DFT results

According to r²SCAN+rVV10, the reaction O-[C6H11]* + HfCl4 → O-HfCl3* + [C6H11]Cl at a full inhibitor layer of 3-hexyne (bound by hexyne + H* → C6H11*; 2.5 per nm²), less one molecule per cell, on amorphous HfO2 with 6.7 OH/nm² (1.19 nm² surface unit cell) (remark: one patch of a glass that a learned potential made) has a reacting C–Cl bond distance at the saddle point of 3.71 Å, a reacting Hf–O bond distance at the saddle point of 1.97 Å, a reacting C–O bond distance at the saddle point of 2.51 Å and a reacting Hf–Cl bond distance at the saddle point of 2.38 Å.

At the r²SCAN+rVV10 level, the etch step (*O)3Si(OH) + COF2(g) → (*O)3SiF + COF(OH)(g) (COF2 replacing OH) on amorphous SiO2 with an OH coverage of 4.1 nm⁻² (four-coordinate silicon site, initial bond distances to oxygen 1.59, 1.61, 1.64 and 1.65 Å, 1.45 nm² cell) (remark: not checked against measurements; one patch of a glass that a learned potential made; one site of one small amorphous model; the surface is metastable, as it has a lower form) shows an energy of adsorption before the reaction step (negative if bound) of -0.52 eV, a reaction energy from the separated reactants to the separated products of -0.72 eV, a reaction energy before product desorption, relative to the separated reactants of -1.13 eV and a desorption energy of the volatile product of 0.41 eV.